First-principles data

hybrid DFT (HSE06) gives W7Ta [P4/mmm] a density of states within about 0.2 eV of the Fermi energy of 0.256 states/eV per atom.
rVV10 predicts that AsTe2 [R-3m] has a density of states within about 0.2 eV of the Fermi energy of 0.880 states/eV per atom.
WC gives IrLaMgGe2 [I-4m2] a density of states within about 0.2 eV of the Fermi energy of 0.492 states/eV per atom.
revTPSS gives Al2NiSc [Cmcm] (+3.6% uniaxial strain along [100]) a density of states within about 0.2 eV of the Fermi energy of 0.464 states/eV per atom, a strain-induced change in total energy of 8.453 meV atom⁻¹ and an axial stress under uniaxial loading (tensile positive) of 5.038 GPa.
DFT-PBEsol gives NiAs-type NbS (-0.75% uniaxial strain along [11-20]) a density of states within about 0.2 eV of the Fermi energy of 0.660 states/eV per atom, a ⟨vF⟩ of 5.220 10⁵ m/s, a strain-induced change in total energy of 0.380 meV atom⁻¹ and an axial stress under uniaxial loading (tensile positive) of -1.195 GPa.
DFT-PBEsol predicts that IrY4O3 [Cmmm] has a density of states within about 0.2 eV of the Fermi energy of 0.542 states/eV per atom.
DFT (r2SCAN) predicts that Hg3SnSTe3 [P3m1] (on the lattice of SnCd3STe3) has a density of states within about 0.2 eV of the Fermi energy of 0.072 states/eV per atom.
DFT (r2SCAN) predicts that Cr2Mo3 [P4/mmm] has a density of states within about 0.2 eV of the Fermi energy of 0.559 states/eV per atom.
vdW-DF3-opt2 gives Sn6AgPt [R-3] a density of states within about 0.2 eV of the Fermi energy of 0.476 states/eV per atom.
hybrid DFT (HSE06) predicts that InSnBa2 [Cm] (-4.5% uniaxial strain along [100]) has a density of states within about 0.2 eV of the Fermi energy of 0.548 states/eV per atom and a ⟨vF⟩ of 4.475 10⁵ m/s.
DFT (r2SCAN) predicts that BiHg2BaSb [P2_1/m] has a density of states within about 0.2 eV of the Fermi energy of 0.335 states/eV per atom.
DFT (LDA) gives Cu3Mo2 [P4/nmm] a density of states within about 0.2 eV of the Fermi energy of 0.604 states/eV per atom.
HSEsol gives Sc2Rh4ZnPb [R-3m] a density of states within about 0.2 eV of the Fermi energy of 0.122 states/eV per atom.
DFT (r2SCAN) gives PdGe4 [Ccce] (remark: doubtful) a density of states within about 0.2 eV of the Fermi energy of 0.308 states/eV per atom.
GAM gives KIn2TiCl6 [R3] (-3% uniaxial strain along [1-100]) a density of states within about 0.2 eV of the Fermi energy of 0.691 states/eV per atom, a near-EF spin polarization of 100 % and a max. atomic spin moment ms of 0.962 μ_B.
DFT (r2SCAN) predicts that InPd5Sc4 [P4/mmm] has a density of states within about 0.2 eV of the Fermi energy of 0.587 states/eV per atom, a G_VRH of 39.60 GPa, a modulus of elasticity (Hill average) of 107.2 GPa, an elastic tensor component C11 of 165.6 GPa, an elastic tensor component C12 of 101.2 GPa and an elastic tensor component C13 of 99.96 GPa.
BLYP predicts that Hf2LiCl6 [P-31m] (at 2 GPa) has a density of states within about 0.2 eV of the Fermi energy of 0.867 states/eV per atom.
DFT-PBEsol gives IrTi8 [I4/mmm] (at 4 GPa) a density of states within about 0.2 eV of the Fermi energy of 1.646 states/eV per atom.
DFT-PBEsol predicts that In4LuLa3 [P4/mmm] has a density of states within about 0.2 eV of the Fermi energy of 0.600 states/eV per atom.
hybrid DFT (HSE06) gives In2Te [P63/mmc] (on the lattice of In2Se) a density of states within about 0.2 eV of the Fermi energy of 0.370 states/eV per atom.
DFT (LDA) gives L11 CuPt a density of states within about 0.2 eV of the Fermi energy of 0.410 states/eV per atom and a ⟨vF⟩ of 7.580 10⁵ m/s.
DFT-PBEsol gives Ni3Mo7 [C2/m] (on the lattice of Fe7Ni3) a density of states within about 0.2 eV of the Fermi energy of 0.594 states/eV per atom.
DFT (r2SCAN) predicts that ordered Sr0.2Ca0.8Ag [P4/mmm] has a density of states within about 0.2 eV of the Fermi energy of 0.680 states/eV per atom.
LDA (VWN) gives Pd4YBa [F-43m] a density of states within about 0.2 eV of the Fermi energy of 0.647 states/eV per atom.